Computed values

Ba2Ca2BiSbN in I4mm; r²SCAN+rVV10; ħω_p (intraband, unscreened): 2.29 eV; smallest principal value of unscreened ħω_p: 1.98 eV; ħω of the lowest plasmon: 1.36 eV; width of the transparency window above the plasmon: 0.51 eV; solar-weighted absorptance of an optically thick sample: 72 %; visible light transmittance of a 10 nm film: 69 %
S3 Se1 Sn1 Zr1 in Pmn2_1; r²SCAN+rVV10 shifted to the HSE06 gap; refractive index in the long-wavelength limit: 2.93; high-frequency relative permittivity: 8.59; refractive index at a wavelength of 589 nm: 3.34; birefringence in the long-wavelength limit: 0.406; optical anisotropy Δn (589 nm): 0.771; photon energy hν at the 1 per micron onset of direct absorption: 1.51 eV